Computed values

Crystal, Space group, Theory, Remark, ΔE_mix vs. Fmmm Fe3Co2 and Fmmm Fe3Ni2 [meV/atom]
orthorhombic Fe3CoNi, Cmcm, GGA-PBEsol, doubtful: the cell and its end members may not have kept one structure, 48.38